Relaxed structures from a DFT study of the reaction O-H* + SiCl4 + MeNH2 → O-SiCl3* + MeNH2·HCl (first ligand exchange) on α-cristobalite SiO2(101) with 4.9 single silanols per nm²

They can include metastable forms, forms that only their symmetry keeps from distorting, and reference structures, such as a clean host or a free molecule. Many lattices were held, and may come from another functional. Learned potentials proposed many of the starting structures, and made any amorphous part.

A slab (1 C, 4 Cl, 21 H, 1 N, 64 O and 33 Si atoms), relaxed in r2SCAN+rVV10 with the first 40 atoms held:
124
Lattice="12.8567 0 0 -2.0524 12.6918 0 0 0 25" pbc="T T F"
H 7.08 2.814 6
H 3.353 5.987 6
H -0.375 9.16 6
H 8.755 12.333 6
H 1.73 0.184 6.474
H 10.859 3.357 6.474
H 7.132 6.53 6.474
H 3.405 9.703 6.474
O 5.86 1.102 7.332
O 2.133 4.275 7.332
O 11.262 7.448 7.332
O 7.535 10.621 7.332
Si 6.589 2.542 7.355
Si 2.862 5.715 7.355
Si -0.866 8.888 7.355
Si 8.264 12.061 7.355
Si 2.254 0.295 7.843
O 9.267 0.518 7.774
Si 11.383 3.467 7.843
O 5.539 3.691 7.774
Si 7.656 6.64 7.843
O 1.812 6.864 7.774
Si 3.929 9.813 7.843
O 10.941 10.037 7.774
O 0 2.816 7.898
O 9.129 5.989 7.898
O 5.402 9.162 7.898
O 1.675 12.335 7.898
Si 5.232 0.017 8.345
O 2.383 1.84 8.29
Si 1.505 3.19 8.345
O 11.512 5.013 8.29
Si 10.634 6.363 8.345
O 7.785 8.186 8.29
Si 6.907 9.536 8.345
O 4.058 11.358 8.29
O 7.806 2.577 8.414
O 4.078 5.75 8.414
O 0.351 8.923 8.414
O 9.481 12.096 8.414
Si 9.107 1.721 8.847
Si 5.38 4.891 8.847
Si 10.774 11.239 8.849
O 10.41 2.677 8.865
O 6.68 5.85 8.867
Si 1.651 8.068 8.858
O 2.955 9.021 8.867
O -0.771 12.185 8.869
O 5.273 0.619 9.841
O 1.548 3.813 9.834
O 10.677 7.012 9.819
O 6.892 10.18 9.828
O 8.92 1.145 10.339
O 5.199 4.276 10.331
O 10.507 10.678 10.34
O 1.464 7.521 10.371
O 0.145 2.074 11.218
O 9.23 5.31 11.189
Si 4.646 0.365 11.303
Si 0.895 3.509 11.273
Si 10.011 6.728 11.255
O 5.49 8.525 11.292
Si 6.267 9.952 11.3
O 1.79 11.644 11.301
O 3.607 1.572 11.613
O -0.146 4.692 11.627
O 8.982 7.915 11.613
O 5.264 11.143 11.704
Si 9.429 1.348 11.862
Si 5.706 4.498 11.851
Si 1.936 7.673 11.915
O -0.328 10.158 11.921
Si 11.056 10.809 11.854
O 10.897 0.702 12.063
O 7.178 3.885 12.102
O 3.419 7.075 12.132
O 9.587 2.916 12.237
O 5.813 6.068 12.189
Si 8.726 4.275 12.337
O -1.642 12.359 12.312
O 5.78 0.401 12.444
Si 12.436 1.056 12.353
O 2.045 3.51 12.415
O 11.176 6.717 12.379
Si 4.974 7.434 12.373
O 2.012 9.219 12.402
O 7.476 9.946 12.375
Si 1.162 10.594 12.365
Si 3.409 2.707 12.748
Si -0.374 5.839 12.749
O 8.382 0.62 12.829
O 4.662 3.724 12.82
O 0.906 6.824 12.834
Si 8.757 9.047 12.752
O 10.059 10.008 12.844
Si 5.081 12.277 12.875
O -0.248 1.776 13.812
O 8.929 4.982 13.796
O 5.168 7.994 13.886
O 1.192 11.232 13.864
H 1.031 12.179 13.955
H 0.607 1.662 14.244
O 3.146 1.98 14.189
H 9.83 4.94 14.151
O -0.731 5.13 14.174
H 6.07 8.211 14.162
O 8.386 8.327 14.166
H -0.424 4.223 14.291
H 8.688 7.419 14.287
O 4.994 11.717 14.355
H 3.542 9.114 14.739
H 4.333 10.999 14.727
H 3.893 1.865 14.788
Cl 6.804 2.492 15.171
N 3.453 9.901 15.374
H 2.482 10.195 15.371
H 4.961 9.211 16.648
Cl 4.766 0.388 16.666
C 3.913 9.509 16.709
Si 6.498 1.449 16.868
H 3.342 8.679 17.139
Cl 8.029 0.219 17.29
H 3.847 10.364 17.384
Cl 6.244 2.75 18.4

A slab (1 C, 4 Cl, 21 H, 1 N, 64 O and 33 Si atoms), relaxed in r2SCAN+rVV10 with the first 40 atoms held:
124
Lattice="12.8567 0 0 -2.0524 12.6918 0 0 0 25" pbc="T T F"
H 7.08 2.814 6
H 3.353 5.987 6
H -0.375 9.16 6
H 8.755 12.333 6
H 1.73 0.184 6.474
H 10.859 3.357 6.474
H 7.132 6.53 6.474
H 3.405 9.703 6.474
O 5.86 1.102 7.332
O 2.133 4.275 7.332
O 11.262 7.448 7.332
O 7.535 10.621 7.332
Si 6.589 2.542 7.355
Si 2.862 5.715 7.355
Si -0.866 8.888 7.355
Si 8.264 12.061 7.355
Si 2.254 0.295 7.843
O 9.267 0.518 7.774
Si 11.383 3.467 7.843
O 5.539 3.691 7.774
Si 7.656 6.64 7.843
O 1.812 6.864 7.774
Si 3.929 9.813 7.843
O 10.941 10.037 7.774
O 0 2.816 7.898
O 9.129 5.989 7.898
O 5.402 9.162 7.898
O 1.675 12.335 7.898
Si 5.232 0.017 8.345
O 2.383 1.84 8.29
Si 1.505 3.19 8.345
O 11.512 5.013 8.29
Si 10.634 6.363 8.345
O 7.785 8.186 8.29
Si 6.907 9.536 8.345
O 4.058 11.358 8.29
O 7.806 2.577 8.414
O 4.078 5.75 8.414
O 0.351 8.923 8.414
O 9.481 12.096 8.414
Si 9.106 1.721 8.845
Si 5.376 4.892 8.844
Si 1.652 8.068 8.846
O 10.408 2.677 8.865
O 6.681 5.846 8.867
O 2.956 9.022 8.869
Si 10.777 11.239 8.853
O -0.77 12.187 8.867
O 5.289 0.649 9.819
O 1.557 3.798 9.846
O 10.672 6.958 9.846
O 6.889 10.189 9.829
O 8.911 1.127 10.328
O 5.146 4.302 10.325
O 1.463 7.503 10.349
O 10.556 10.672 10.35
O 0.168 2.078 11.243
O 1.811 11.642 11.239
Si 4.655 0.369 11.266
Si 0.945 3.497 11.311
Si 10.082 6.699 11.325
O 5.624 8.444 11.291
Si 6.33 9.905 11.318
O 9.283 5.295 11.351
O 3.624 1.559 11.603
O -0.07 4.696 11.691
O 9.072 7.904 11.68
Si 9.466 1.296 11.838
Si 5.723 4.446 11.828
O 5.264 11.018 11.8
O 7.185 3.773 11.917
Si 2.008 7.664 11.86
Si -1.741 10.817 11.862
O 10.935 0.646 11.981
O 3.488 7.042 12.022
O -0.266 10.162 11.955
O 5.875 6.002 12.246
O 9.59 2.849 12.262
Si 5.034 7.371 12.345
O 2.117 9.218 12.324
Si 1.245 10.581 12.318
O -1.582 12.367 12.307
O 5.818 0.363 12.371
Si 12.45 1.039 12.351
Si 8.686 4.183 12.359
O 11.276 6.699 12.416
O 7.554 9.944 12.368
O 2.09 3.453 12.458
O 8.451 0.511 12.8
Si 3.46 2.657 12.787
O 4.7 3.692 12.82
Si -0.255 5.854 12.812
O 1.004 6.876 12.843
Si 8.833 9.057 12.791
Si 5.095 12.264 12.835
O 10.131 10.023 12.864
O 12.501 1.728 13.824
O 1.404 11.171 13.836
O 8.746 4.819 13.856
O 5.092 7.984 13.861
H 1.255 12.109 14.017
O 3.321 1.89 14.214
H 5.948 8.244 14.235
O 8.44 8.4 14.223
H 0.472 1.703 14.315
O -0.356 5.246 14.305
O 4.892 11.724 14.343
H 12.062 4.396 14.413
H 8.873 7.581 14.483
H 8.403 4.261 14.564
H 3.688 8.89 14.617
H 4.155 1.833 14.722
H 2.579 10.129 14.865
H 1.466 7.986 15.114
Cl 6.426 1.76 15.156
N 3.071 9.34 15.312
C 2.114 8.373 15.899
Si 5.053 12.363 15.853
H 3.729 9.722 16.017
H 2.671 7.553 16.348
Cl 8.889 0.503 16.467
Cl 5.701 10.357 16.633
H 1.521 8.878 16.658
Cl 3.31 12.258 17.009

A slab (1 C, 4 Cl, 21 H, 1 N, 64 O and 33 Si atoms), relaxed in r2SCAN+rVV10 with the first 40 atoms held:
124
Lattice="12.8567 0 0 -2.0524 12.6918 0 0 0 25" pbc="T T F"
H 7.08 2.814 6
H 3.353 5.987 6
H -0.375 9.16 6
H 8.755 12.333 6
H 1.73 0.184 6.474
H 10.859 3.357 6.474
H 7.132 6.53 6.474
H 3.405 9.703 6.474
O 5.86 1.102 7.332
O 2.133 4.275 7.332
O 11.262 7.448 7.332
O 7.535 10.621 7.332
Si 6.589 2.542 7.355
Si 2.862 5.715 7.355
Si -0.866 8.888 7.355
Si 8.264 12.061 7.355
Si 2.254 0.295 7.843
O 9.267 0.518 7.774
Si 11.383 3.467 7.843
O 5.539 3.691 7.774
Si 7.656 6.64 7.843
O 1.812 6.864 7.774
Si 3.929 9.813 7.843
O 10.941 10.037 7.774
O 0 2.816 7.898
O 9.129 5.989 7.898
O 5.402 9.162 7.898
O 1.675 12.335 7.898
Si 5.232 0.017 8.345
O 2.383 1.84 8.29
Si 1.505 3.19 8.345
O 11.512 5.013 8.29
Si 10.634 6.363 8.345
O 7.785 8.186 8.29
Si 6.907 9.536 8.345
O 4.058 11.358 8.29
O 7.806 2.577 8.414
O 4.078 5.75 8.414
O 0.351 8.923 8.414
O 9.481 12.096 8.414
Si 9.104 1.722 8.845
Si 1.648 8.068 8.849
O 10.412 2.671 8.865
Si 5.38 4.892 8.85
O 6.68 5.851 8.865
O 2.955 9.017 8.87
Si 10.776 11.238 8.853
O -0.771 12.187 8.868
O 5.279 0.636 9.826
O 10.691 6.999 9.825
O 6.894 10.17 9.837
O 1.57 3.775 9.853
O 8.881 1.15 10.333
O 5.191 4.314 10.343
O 1.427 7.509 10.35
O 10.541 10.678 10.35
O 9.297 5.258 11.195
Si 4.64 0.37 11.274
O 0.172 2.071 11.286
Si 0.961 3.485 11.319
Si 10.051 6.688 11.27
O 5.541 8.475 11.302
Si 6.307 9.905 11.319
O 1.797 11.641 11.266
O 3.612 1.569 11.598
O 9.009 7.862 11.633
O -0.065 4.688 11.66
Si 9.44 1.315 11.84
O 5.276 11.065 11.76
Si 5.726 4.487 11.863
Si 1.948 7.654 11.871
Si 11.071 10.8 11.874
O 10.9 0.634 11.951
O 7.206 3.873 12.026
O 3.425 7.026 12.022
O -0.3 10.172 11.968
O 9.599 2.868 12.268
Si 8.743 4.237 12.334
O 5.826 6.048 12.276
Si 1.211 10.585 12.339
O 5.801 0.376 12.383
Si 12.409 1.033 12.358
O 11.222 6.685 12.388
Si 4.958 7.401 12.361
O 2.058 9.203 12.352
O 7.513 9.894 12.391
O -1.659 12.341 12.363
O 2.095 3.465 12.476
O 8.427 0.547 12.82
Si 3.466 2.656 12.799
O 4.702 3.698 12.823
Si -0.321 5.828 12.776
O 0.94 6.85 12.849
Si 8.797 8.99 12.779
O 10.087 9.969 12.845
Si 5.084 12.275 12.83
O 12.502 1.796 13.797
O 8.9 4.968 13.784
O 4.954 8.017 13.871
O 1.362 11.174 13.858
H 1.23 12.117 14.035
O 3.371 1.874 14.216
O -0.615 5.142 14.22
O 8.483 8.284 14.201
H -0.271 4.248 14.343
H 9.723 4.807 14.261
H 8.669 7.34 14.279
H 5.751 8.386 14.282
O 4.887 11.664 14.311
H 12.26 1.304 14.587
H 3.503 8.79 14.647
H 4.216 1.807 14.705
H 2.46 10.08 14.909
H 1.245 7.995 15.181
Cl 6.411 1.61 15.281
N 2.915 9.267 15.352
Si 5.033 12.226 15.852
C 1.916 8.357 15.958
H 3.603 9.618 16.044
H 2.435 7.516 16.415
Cl 8.879 0.294 16.539
Cl 5.687 10.136 16.481
H 1.355 8.903 16.714
Cl 3.342 12.041 17.073

A slab (1 C, 4 Cl, 21 H, 1 N, 64 O and 33 Si atoms), relaxed in r2SCAN+rVV10 with the first 40 atoms held:
124
Lattice="12.8567 0 0 -2.0524 12.6918 0 0 0 25" pbc="T T F"
H 7.08 2.814 6
H 3.353 5.987 6
H -0.375 9.16 6
H 8.755 12.333 6
H 1.73 0.184 6.474
H 10.859 3.357 6.474
H 7.132 6.53 6.474
H 3.405 9.703 6.474
O 5.86 1.102 7.332
O 2.133 4.275 7.332
O 11.262 7.448 7.332
O 7.535 10.621 7.332
Si 6.589 2.542 7.355
Si 2.862 5.715 7.355
Si -0.866 8.888 7.355
Si 8.264 12.061 7.355
Si 2.254 0.295 7.843
O 9.267 0.518 7.774
Si 11.383 3.467 7.843
O 5.539 3.691 7.774
Si 7.656 6.64 7.843
O 1.812 6.864 7.774
Si 3.929 9.813 7.843
O 10.941 10.037 7.774
O 0 2.816 7.898
O 9.129 5.989 7.898
O 5.402 9.162 7.898
O 1.675 12.335 7.898
Si 5.232 0.017 8.345
O 2.383 1.84 8.29
Si 1.505 3.19 8.345
O 11.512 5.013 8.29
Si 10.634 6.363 8.345
O 7.785 8.186 8.29
Si 6.907 9.536 8.345
O 4.058 11.358 8.29
O 7.806 2.577 8.414
O 4.078 5.75 8.414
O 0.351 8.923 8.414
O 9.481 12.096 8.414
Si 9.108 1.723 8.844
Si 5.378 4.891 8.848
Si 1.645 8.067 8.845
O 10.411 2.675 8.865
O 6.679 5.849 8.867
O 2.955 9.016 8.87
Si 10.778 11.236 8.852
O -0.771 12.189 8.867
O 5.283 0.645 9.827
O 1.552 3.8 9.844
O 10.707 7.003 9.818
O 6.877 10.153 9.85
O 8.921 1.149 10.338
O 5.19 4.284 10.333
O 1.395 7.507 10.338
O 10.564 10.655 10.343
O 9.311 5.299 11.229
Si 4.678 0.332 11.28
O 0.227 2.058 11.282
Si 0.96 3.498 11.316
Si 10.101 6.713 11.28
O 1.903 11.575 11.256
O 5.642 8.429 11.389
Si 6.378 9.867 11.364
O 9.083 7.9 11.647
O 3.61 1.478 11.662
O -0.072 4.668 11.716
Si 9.511 1.337 11.834
Si 5.771 4.43 11.837
O 3.486 6.953 11.819
Si 2.011 7.6 11.826
Si -1.71 10.785 11.847
O -0.224 10.143 11.911
O 5.325 11.005 11.86
O 10.96 0.646 11.966
O 7.252 3.809 11.965
O 9.65 2.886 12.262
Si 8.771 4.24 12.334
O 5.871 5.978 12.278
O 2.148 9.145 12.336
Si 1.288 10.514 12.313
O -1.558 12.335 12.291
O 5.864 0.379 12.373
Si 12.48 1.009 12.364
O 2.144 3.482 12.426
O 11.29 6.701 12.371
Si 4.97 7.317 12.354
O 7.616 9.928 12.391
O 8.48 0.572 12.811
Si 3.479 2.647 12.779
O 4.774 3.608 12.814
Si -0.265 5.849 12.816
O 1.046 6.802 12.841
Si 8.886 9.012 12.812
Si 5.152 12.289 12.816
O 10.189 9.98 12.859
O 8.96 4.852 13.825
O 1.426 11.124 13.832
O 12.491 1.632 13.859
O 4.789 7.821 13.871
H 8.699 5.765 14.009
H 1.099 12.02 13.989
O 3.276 1.939 14.236
H 0.453 1.974 14.23
O 8.648 8.212 14.189
O -0.44 5.273 14.315
O 4.932 11.882 14.389
H 11.555 4.897 14.532
H 5.501 8.182 14.486
H 3.54 8.837 14.575
H 4.02 2.008 14.846
H 7.998 8.568 14.843
H 2.768 10.272 14.975
Cl 6.622 1.979 15.396
N 3.269 9.462 15.358
Si 7.3 0.07 15.708
H 4.193 9.74 15.746
H 1.547 8.371 15.889
Cl 6.34 9.182 15.93
Cl 9.248 0.157 16.168
C 2.462 8.73 16.359
H 3.05 7.889 16.722
H 2.222 9.397 17.185
Cl 4.168 12.008 17.256

A slab (1 C, 4 Cl, 21 H, 1 N, 64 O and 33 Si atoms), relaxed in r2SCAN+rVV10 with the first 40 atoms held:
124
Lattice="12.8567 0 0 -2.0524 12.6918 0 0 0 25" pbc="T T F"
H 7.08 2.814 6
H 3.353 5.987 6
H -0.375 9.16 6
H 8.755 12.333 6
H 1.73 0.184 6.474
H 10.859 3.357 6.474
H 7.132 6.53 6.474
H 3.405 9.703 6.474
O 5.86 1.102 7.332
O 2.133 4.275 7.332
O 11.262 7.448 7.332
O 7.535 10.621 7.332
Si 6.589 2.542 7.355
Si 2.862 5.715 7.355
Si -0.866 8.888 7.355
Si 8.264 12.061 7.355
Si 2.254 0.295 7.843
O 9.267 0.518 7.774
Si 11.383 3.467 7.843
O 5.539 3.691 7.774
Si 7.656 6.64 7.843
O 1.812 6.864 7.774
Si 3.929 9.813 7.843
O 10.941 10.037 7.774
O 0 2.816 7.898
O 9.129 5.989 7.898
O 5.402 9.162 7.898
O 1.675 12.335 7.898
Si 5.232 0.017 8.345
O 2.383 1.84 8.29
Si 1.505 3.19 8.345
O 11.512 5.013 8.29
Si 10.634 6.363 8.345
O 7.785 8.186 8.29
Si 6.907 9.536 8.345
O 4.058 11.358 8.29
O 7.806 2.577 8.414
O 4.078 5.75 8.414
O 0.351 8.923 8.414
O 9.481 12.096 8.414
Si 10.774 11.239 8.847
Si 9.108 1.72 8.852
O 10.408 2.678 8.865
Si 5.379 4.892 8.856
O 6.681 5.848 8.865
Si 1.651 8.067 8.857
O 2.956 9.02 8.866
O -0.772 12.186 8.869
O 5.274 0.641 9.831
O 1.529 3.822 9.829
O 10.665 7.002 9.824
O 6.923 10.177 9.825
O 10.502 10.669 10.332
O 8.939 1.144 10.353
O 5.19 4.325 10.36
O 1.457 7.519 10.367
O 0.095 2.123 11.233
O 9.198 5.322 11.218
O 5.49 8.488 11.236
O 1.738 11.684 11.241
Si 4.598 0.4 11.273
Si 0.871 3.549 11.272
Si 9.987 6.738 11.258
Si 6.264 9.912 11.269
O 3.593 1.621 11.583
O -0.157 4.751 11.613
O 8.96 7.936 11.594
O 5.234 11.105 11.624
Si 11.035 10.832 11.848
Si 9.412 1.356 11.889
Si 5.652 4.519 11.902
Si 1.916 7.715 11.911
O -0.35 10.187 11.948
O 3.395 7.117 12.147
O 10.88 0.744 12.158
O 7.131 3.918 12.15
O 9.517 2.921 12.274
O 5.757 6.083 12.3
O 2.011 9.274 12.337
Si 1.151 10.639 12.339
O -1.663 12.386 12.274
O 5.755 0.389 12.408
Si 12.438 1.093 12.384
O 2.02 3.556 12.407
Si 8.681 4.298 12.371
O 11.142 6.746 12.392
Si 4.944 7.474 12.385
O 7.43 9.934 12.389
Si -0.39 5.885 12.748
Si 8.739 9.055 12.746
O 8.344 0.581 12.821
Si 3.348 2.698 12.783
O 4.615 3.718 12.849
O 0.876 6.886 12.834
O 10.019 10.042 12.831
Si 5.047 12.243 12.763
O -0.158 1.773 13.842
O 8.912 5.003 13.827
O 5.154 8.188 13.839
O 1.264 11.304 13.819
H 0.937 12.207 13.934
H 0.761 1.755 14.154
O 3.046 1.932 14.164
H 9.821 4.966 14.16
O -0.745 5.172 14.171
H 6.065 8.216 14.167
O 8.397 8.326 14.162
O 4.881 11.576 14.235
H -0.356 4.306 14.339
H 8.71 7.42 14.279
H 4.702 10.628 14.27
H 6.358 2.121 14.388
H 3.846 1.554 14.757
H 5.271 0.08 15.16
Cl -0.755 8.948 15.201
C 6.166 1.903 15.44
N 5.012 0.991 15.54
Cl 2.53 8.785 15.699
H 7.076 1.485 15.882
H 5.926 2.845 15.935
H 4.772 0.834 16.514
Si 0.746 9.268 16.511
Cl 0.743 11.214 17.095
Cl 0.441 8.121 18.152

A slab (1 C, 4 Cl, 21 H, 1 N, 64 O and 33 Si atoms), relaxed in r2SCAN+rVV10 with the first 40 atoms held:
124
Lattice="12.8567 0 0 -2.0524 12.6918 0 0 0 25" pbc="T T F"
H 7.08 2.814 6
H 3.353 5.987 6
H -0.375 9.16 6
H 8.755 12.333 6
H 1.73 0.184 6.474
H 10.859 3.357 6.474
H 7.132 6.53 6.474
H 3.405 9.703 6.474
O 5.86 1.102 7.332
O 2.133 4.275 7.332
O 11.262 7.448 7.332
O 7.535 10.621 7.332
Si 6.589 2.542 7.355
Si 2.862 5.715 7.355
Si -0.866 8.888 7.355
Si 8.264 12.061 7.355
Si 2.254 0.295 7.843
O 9.267 0.518 7.774
Si 11.383 3.467 7.843
O 5.539 3.691 7.774
Si 7.656 6.64 7.843
O 1.812 6.864 7.774
Si 3.929 9.813 7.843
O 10.941 10.037 7.774
O 0 2.816 7.898
O 9.129 5.989 7.898
O 5.402 9.162 7.898
O 1.675 12.335 7.898
Si 5.232 0.017 8.345
O 2.383 1.84 8.29
Si 1.505 3.19 8.345
O 11.512 5.013 8.29
Si 10.634 6.363 8.345
O 7.785 8.186 8.29
Si 6.907 9.536 8.345
O 4.058 11.358 8.29
O 7.806 2.577 8.414
O 4.078 5.75 8.414
O 0.351 8.923 8.414
O 9.481 12.096 8.414
Si 1.646 8.065 8.849
Si 9.106 1.717 8.855
O 10.407 2.675 8.865
Si 5.377 4.895 8.857
O 6.683 5.846 8.866
O 2.956 9.013 8.869
Si 10.783 11.24 8.85
O -0.774 12.198 8.865
O 5.265 0.65 9.828
O 1.538 3.836 9.821
O 10.632 7.002 9.829
O 6.948 10.157 9.83
O 8.924 1.13 10.35
O 1.386 7.497 10.338
O 5.173 4.358 10.37
O 10.616 10.662 10.35
O 0.062 2.165 11.206
O 1.778 11.639 11.223
Si 4.607 0.371 11.27
Si 0.859 3.575 11.254
O 9.217 5.333 11.281
Si 9.992 6.755 11.287
O 5.487 8.496 11.259
Si 6.273 9.916 11.271
O 3.576 1.571 11.608
O -0.158 4.779 11.596
O 5.247 11.123 11.569
O 8.97 7.953 11.658
Si 9.388 1.329 11.89
Si 5.641 4.539 11.912
Si 1.918 7.661 11.857
Si -1.758 10.89 11.88
O 3.389 7.017 11.969
O 10.873 0.741 12.144
O 7.118 3.93 12.122
O -0.295 10.266 12.15
O -1.636 12.459 12.245
O 9.481 2.897 12.266
O 2.072 9.217 12.278
O 5.753 0.372 12.409
Si 12.419 1.132 12.356
O 2.015 3.565 12.386
Si 8.665 4.283 12.394
O 5.74 6.089 12.371
O 11.174 6.782 12.389
Si 4.891 7.463 12.365
O 7.432 9.938 12.402
Si 1.262 10.614 12.378
Si 3.337 2.702 12.743
O 8.358 0.515 12.832
O 4.602 3.705 12.837
Si -0.383 5.894 12.752
O 0.902 6.875 12.842
Si 8.781 9.115 12.772
O 10.027 10.14 12.826
Si 5.03 12.201 12.774
O -0.198 1.828 13.815
O 5.003 8.137 13.841
O 1.517 11.306 13.833
O 8.847 4.93 13.879
H 4.742 9.065 13.924
H 0.716 1.797 14.139
O 2.987 1.983 14.164
H 9.759 5.03 14.19
O -0.741 5.16 14.16
H 2.431 11.276 14.156
O 4.749 11.426 14.155
H 3.35 1.101 14.31
H -0.425 4.257 14.282
O 8.633 8.507 14.274
H 8.218 7.642 14.357
H 5.568 11.16 14.783
Cl 6.663 2.399 15.114
H 7.364 10.149 15.171
Cl 9.93 1.893 15.552
N 6.68 10.694 15.693
H 7.168 11.501 16.072
H 5.655 8.988 16.343
Si 8.169 2.329 16.448
C 6.129 9.868 16.78
H 5.369 10.439 17.316
Cl 8.325 4.099 17.407
H 6.891 9.537 17.492
Cl 7.775 0.867 17.807

A slab (1 C, 4 Cl, 21 H, 1 N, 64 O and 33 Si atoms), relaxed in r2SCAN+rVV10 with the first 40 atoms held:
124
Lattice="12.8567 0 0 -2.0524 12.6918 0 0 0 25" pbc="T T F"
H 7.08 2.814 6
H 3.353 5.987 6
H -0.375 9.16 6
H 8.755 12.333 6
H 1.73 0.184 6.474
H 10.859 3.357 6.474
H 7.132 6.53 6.474
H 3.405 9.703 6.474
O 5.86 1.102 7.332
O 2.133 4.275 7.332
O 11.262 7.448 7.332
O 7.535 10.621 7.332
Si 6.589 2.542 7.355
Si 2.862 5.715 7.355
Si -0.866 8.888 7.355
Si 8.264 12.061 7.355
Si 2.254 0.295 7.843
O 9.267 0.518 7.774
Si 11.383 3.467 7.843
O 5.539 3.691 7.774
Si 7.656 6.64 7.843
O 1.812 6.864 7.774
Si 3.929 9.813 7.843
O 10.941 10.037 7.774
O 0 2.816 7.898
O 9.129 5.989 7.898
O 5.402 9.162 7.898
O 1.675 12.335 7.898
Si 5.232 0.017 8.345
O 2.383 1.84 8.29
Si 1.505 3.19 8.345
O 11.512 5.013 8.29
Si 10.634 6.363 8.345
O 7.785 8.186 8.29
Si 6.907 9.536 8.345
O 4.058 11.358 8.29
O 7.806 2.577 8.414
O 4.078 5.75 8.414
O 0.351 8.923 8.414
O 9.481 12.096 8.414
Si 10.774 11.239 8.847
Si 9.108 1.72 8.852
O 10.408 2.678 8.865
Si 5.378 4.892 8.856
O 6.681 5.848 8.866
Si 1.651 8.067 8.857
O 2.955 9.021 8.867
O -0.772 12.186 8.869
O 5.272 0.638 9.832
O 1.529 3.82 9.829
O 10.666 7 9.825
O 6.924 10.177 9.825
O 10.502 10.673 10.334
O 8.938 1.147 10.354
O 5.189 4.324 10.359
O 1.457 7.518 10.366
O 0.097 2.117 11.231
O 9.199 5.318 11.215
O 5.483 8.491 11.234
O 1.737 11.684 11.248
Si 4.597 0.399 11.275
Si 0.87 3.544 11.272
Si 9.987 6.734 11.258
Si 6.262 9.912 11.268
O 3.594 1.621 11.587
O -0.161 4.744 11.613
O 8.96 7.931 11.594
O 5.236 11.109 11.621
Si 9.409 1.358 11.891
Si 5.649 4.521 11.901
Si 1.914 7.711 11.91
Si 11.033 10.832 11.852
O -0.352 10.188 11.953
O 10.878 0.746 12.161
O 7.129 3.919 12.151
O 3.392 7.114 12.15
O 9.514 2.922 12.279
O 5.756 6.085 12.295
O 2.008 9.27 12.336
Si 1.15 10.636 12.343
O -1.669 12.384 12.286
O 5.754 0.39 12.411
Si 12.435 1.093 12.386
O 2.017 3.553 12.408
Si 8.678 4.299 12.371
O 11.141 6.74 12.392
Si 4.942 7.475 12.385
O 7.428 9.928 12.389
Si -0.391 5.878 12.749
Si 8.736 9.05 12.745
O 8.341 0.583 12.823
Si 3.347 2.7 12.785
O 0.874 6.881 12.832
O 10.016 10.037 12.831
Si 5.046 12.244 12.763
O 4.613 3.721 12.85
O -0.161 1.784 13.841
O 8.906 5.009 13.825
O 5.154 8.189 13.838
O 1.265 11.294 13.826
H 0.929 12.193 13.945
H 0.757 1.763 14.154
O 3.046 1.939 14.168
H 9.816 4.978 14.157
O -0.739 5.165 14.173
H 6.066 8.219 14.165
O 8.395 8.32 14.16
O 4.879 11.572 14.233
H -0.376 4.283 14.319
H 8.696 7.409 14.27
H 4.698 10.625 14.264
H 6.371 2.118 14.436
H 3.842 1.552 14.756
H 5.27 0.071 15.149
Cl -0.776 8.908 15.188
N 5.003 0.972 15.544
C 6.155 1.89 15.481
Cl 2.509 8.716 15.677
H 7.055 1.473 15.942
H 5.898 2.827 15.978
H 4.75 0.794 16.511
Si 0.728 9.188 16.503
Cl 0.739 11.121 17.127
Cl 0.417 8.007 18.119
